formula, space group, system, method, result
Zr3Fe2Cu, -, "(110)-oriented film, about 9 Å thick, with Au for the outermost Cu", SOGGA, work function 4.0 eV
ZrCo2Zn, P4/mmm, "Cd_{Zn}, 1 in 8", r²SCAN, density of states within about 0.4 eV of the Fermi level 0.306 states/eV per atom